PET-OMat-S (machine-learned potential) gives the Zn-Sn-Bi compound ZnSnBi2 (space group R3m) (remark: without LO-TO splitting) a highest optical phonon frequency at Γ of 162 cm-1. DFT-PBEsol gives the (010) surface of MgZnO2 (space group C2/m) (7.5 Å film) a surface energy σ of 1.95 J/m^2. hybrid DFT (HSE06) predicts that Sb2SeSTe (space group P2/m) has a computed bandgap energy of 0.71 eV. SevenNet-l3i5 (machine-learned potential) predicts that the manganese vanadium nitride MnVN2 (space group R-3m) has a Voigt–Reuss–Hill shear modulus of 90.64 GPa, a modulus of elasticity (Hill average) of 247.1 GPa, an elastic constant C11 of 433.5 GPa, an elastic constant C12 of 257.9 GPa, an elastic constant C13 of 235.0 GPa and an elastic constant C33 of 388.7 GPa. PBEsol+D3(BJ) gives the (110) face of β-brass (CuZn) (space group Pm-3m) (d_slab = 6.3 Å) a N(E) within ~0.2 eV of EF of 0.362 states/eV per atom. AM05 gives anti-CdI2-type silver subfluoride a N(E) within ~0.4 eV of EF of 0.127 states/eV per atom. DFT-PBEsol predicts that a neutral vacant Ag site (Va_Ag) in cesium silver aluminum chloride Cs2AgAlCl6 (space group Fm-3m) (40 atoms per supercell, pure elements as reference) has an energy of formation of 0.80 eV. revPBE gives the (010) surface of TaWMo2Si8 (space group Cmm2) (3.9 Å film) a work function Φ of 4.33 eV. DFT (r2SCAN) gives TiHfCN (space group P4/mmm) a N(E) within ~0.2 eV of EF of 0.288 states/eV per atom and a mean Fermi speed of 6.855 10⁵ m/s. DFT (r2SCAN) predicts that a neutral vacant As site (Va_As) in Be2SiGeAs4 (space group I-4) (32-atom supercell) (remark: doubtful) has a net spin magnetic moment per cell of 0.984 μ_B. DFT-PBE gives the (11-20) face of CGeSi6 (space group P3m1) (d_slab = 7.4 Å) a surface energy σ of 0.69 J/m^2. hybrid DFT (HSE06) predicts that SiGe3 (space group P3m1) (remark: doubtful: it includes the strain energy of another functional's geometry) has a ΔE_mix vs. P63/mmc Si and P63/mmc Ge of 13.58 meV/atom.